First-principles data

We ran r2SCAN meta-GGA on In2Al3Sb5 (I-4m2) (at 1 GPa) and found that its lowest q = 0 optical phonon frequency ν$_{opt}$ (minus sign if imaginary) is 38.89 cm^-1.
When Y$_{2}$C electride (No. 166) (biaxial ε$_{∥}$ = +1.6%, (0001) plane) is calculated with DFT (PBEsol), the lowest q = 0 optical phonon frequency ν$_{opt}$ (minus sign if imaginary) is 130.9 cm^-1.
When tetragonal TaGe (No. 109) is calculated with HSE06 hybrid DFT, the lowest q = 0 optical phonon frequency ν$_{opt}$ (minus sign if imaginary) is 87.92 cm^-1.
We ran r2SCAN meta-GGA on monoclinic ScTaO$_{4}$ (No. 13) (using the ScBiO$_{4}$ cell parameters) and found that its lowest q = 0 optical phonon frequency ν$_{opt}$ (minus sign if imaginary) is 93.63 cm^-1, its direction-averaged optical dielectric constant is 4.687 and its n$_{∞}$ (orientational average) is 2.165.
When tetragonal Sc$_{2}$RuPt (No. 123) (biaxial ε$_{∥}$ = +2%, (100) plane) is calculated with PET-OMAD-S (machine-learned potential), the lowest q = 0 optical phonon frequency ν$_{opt}$ (minus sign if imaginary) is 114.3 cm^-1.
When AlPbTe3 (P-31m) is calculated with vdW-DF3-opt2, the lowest q = 0 optical phonon frequency ν$_{opt}$ (minus sign if imaginary) is -35.65 cm^-1.
When rhombohedral GeSc$_{2}$STe$_{3}$ (No. 160) (biaxial ε$_{∥}$ = -1%, (0001) plane) is calculated with rVV10, the lowest q = 0 optical phonon frequency ν$_{opt}$ (minus sign if imaginary) is 32.83 cm^-1.
We ran PET-OMat-S (machine-learned potential) on monoclinic Ca$_{3}$Cd$_{2}$P$_{4}$ (No. 12) and found that its lowest q = 0 optical phonon frequency ν$_{opt}$ (minus sign if imaginary) is 74.15 cm^-1.
When Ni2GeO4 (Fd-3m) (+2% biaxial strain in the (001) plane, other dimensions held) is calculated with PBEsol0, the lowest q = 0 optical phonon frequency ν$_{opt}$ (minus sign if imaginary) is 159.1 cm^-1.
When orthorhombic CsRbLi$_{4}$BiSb (No. 25) (at a pressure of 4 GPa) is calculated with HSE06 hybrid DFT, the lowest q = 0 optical phonon frequency ν$_{opt}$ (minus sign if imaginary) is 47.27 cm^-1.
We ran HSE06 hybrid DFT on orthorhombic MgB$_{2}$O$_{4}$ (No. 66) and found that its lowest q = 0 optical phonon frequency ν$_{opt}$ (minus sign if imaginary) is 63.40 cm^-1.
We ran DFT (PBEsol) on CsBr (P63/mmc) (started as wurtzite) and found that its lowest q = 0 optical phonon frequency ν$_{opt}$ (minus sign if imaginary) is 24.87 cm^-1.